| Crystal | Symmetry | Theory | Valence-band spin-splitting energy [meV] | SOC-induced conduction-band spin splitting [meV] |
|---|---|---|---|---|
| KLaO4Zr | P-421m, No. 113 | r2SCAN+SOC | 10 | 0.00 |